InGaZnO4 (amorphous, low density, 4.75 g/cm³), O vacancy (charge +1; the missing O was bonded to 3 In; nearest metals In at 1.8 Å, In at 2.0 Å, In at 2.2 Å, Zn at 3.2 Å and Zn at 3.4 Å) | HSE06 on r²SCAN geometries (remark: not checked against measurements; a learned potential made the glass; this form is never the stable one in HSE06) | rms width of the whole ESR spectrum from In, Ga and H hyperfine coupling 263.1 mT | overall ESR hyperfine broadening from In, Ga and H nuclei (standard deviation σ, single dominant nucleus excluded) 59.2 mT | PR_spin (fraction of cell, ≈170 atoms) 0.046
In-Ga-Zn oxide (amorphous, 4:1:1 metal atomic ratio), O vacancy holding one H (charge 0; as H on metal; the missing O was bonded to 2 In, 1 Ga and 1 Zn; nearest metals Zn at 1.9 Å, In at 1.9 Å, Zn at 2.7 Å, In at 2.7 Å and In at 3.5 Å) | HSE06 on r²SCAN geometries (remark: not checked against measurements; a learned potential made the glass; it may ionize in a larger cell; this form is never the stable one in HSE06) | rms width of the whole ESR spectrum from In, Ga and H hyperfine coupling 177.9 mT | overall ESR hyperfine broadening from In, Ga and H nuclei (standard deviation σ, single dominant nucleus excluded) 11.5 mT | PR_spin (fraction of cell, ≈170 atoms) 0.049
In-Ga-Zn oxide (amorphous, 4:2:3 metal atomic ratio), O vacancy (charge +1; the missing O was bonded to 1 In, 1 Ga and 1 Zn; nearest metals Ga at 1.9 Å, Zn at 2.4 Å, In at 2.5 Å, Zn at 2.9 Å and In at 3.5 Å) | LAK on r²SCAN geometries (remark: not checked against measurements; a learned potential made the glass; it may ionize in a larger cell; this form is never the stable one in HSE06) | rms width of the whole ESR spectrum from In, Ga and H hyperfine coupling 107.7 mT | overall ESR hyperfine broadening from In, Ga and H nuclei (standard deviation σ, single dominant nucleus excluded) 26.0 mT | PR_spin (fraction of cell, ≈170 atoms) 0.033
amorphous In-Zn oxide (In:Zn = 1:1), interstitial H (charge 0; as H on metal; nearest metals Zn at 1.8 Å, Zn at 1.8 Å, Zn at 2.9 Å, Zn at 3.1 Å and In at 3.6 Å) | r2SCAN (remark: not checked against measurements; a learned potential made the glass; this form is never the stable one in HSE06) | rms width of the whole ESR spectrum from In, Ga and H hyperfine coupling 15.8 mT | overall ESR hyperfine broadening from In, Ga and H nuclei (standard deviation σ, single dominant nucleus excluded) 9.1 mT | PR_spin (fraction of cell, ≈160 atoms) 0.045
amorphous In-Ga-Zn oxide (In:Ga:Zn = 1:3:2), O vacancy holding one H (charge 0; as H on metal; the missing O was bonded to 2 Ga and 1 Zn; nearest metals Ga at 1.7 Å, Zn at 1.9 Å, Ga at 1.9 Å, Ga at 2.9 Å and Zn at 3.5 Å) | r2SCAN (remark: not checked against measurements; a learned potential made the glass; this form is never the stable one in HSE06) | rms width of the whole ESR spectrum from In, Ga and H hyperfine coupling 93.3 mT | overall ESR hyperfine broadening from In, Ga and H nuclei (standard deviation σ, single dominant nucleus excluded) 21.5 mT | PR_spin (fraction of cell, ≈170 atoms) 0.040
amorphous Ga-Zn-O with Ga:Zn = 1:1, O vacancy (charge +1; the missing O was bonded to 2 Ga and 1 Zn; nearest metals Ga at 1.9 Å, Zn at 2.2 Å, Ga at 2.9 Å, Ga at 3.0 Å and Ga at 3.6 Å) | r2SCAN (remark: not checked against measurements; a learned potential made the glass; this form is never the stable one in HSE06) | rms width of the whole ESR spectrum from In, Ga and H hyperfine coupling 29.7 mT | overall ESR hyperfine broadening from In, Ga and H nuclei (standard deviation σ, single dominant nucleus excluded) 1.5 mT | PR_spin (fraction of cell, ≈160 atoms) 0.045
amorphous Ga-Zn-O with Ga:Zn = 5:1, O vacancy (charge +1; the missing O was bonded to 1 Ga and 2 Zn; nearest metals Ga at 1.9 Å, Zn at 2.3 Å, Zn at 2.5 Å, Ga at 3.3 Å and Ga at 3.5 Å) | r2SCAN (remark: not checked against measurements; a learned potential made the glass; this form is never the stable one in HSE06) | rms width of the whole ESR spectrum from In, Ga and H hyperfine coupling 97.6 mT | overall ESR hyperfine broadening from In, Ga and H nuclei (standard deviation σ, single dominant nucleus excluded) 4.2 mT | PR_spin (fraction of cell, ≈170 atoms) 0.026
In-Ga-Zn oxide (amorphous, 1:3:6 metal atomic ratio), O vacancy (charge +1; the missing O was bonded to 1 Ga and 3 Zn; nearest metals Zn at 1.7 Å, Zn at 2.0 Å, Zn at 2.6 Å, Ga at 2.7 Å and Ga at 3.4 Å) | HSE06 on r²SCAN geometries (remark: not checked against measurements; a learned potential made the glass; this form is never the stable one in HSE06) | rms width of the whole ESR spectrum from In, Ga and H hyperfine coupling 2.7 mT | overall ESR hyperfine broadening from In, Ga and H nuclei (standard deviation σ, single dominant nucleus excluded) 2.2 mT | PR_spin (fraction of cell, ≈150 atoms) 0.039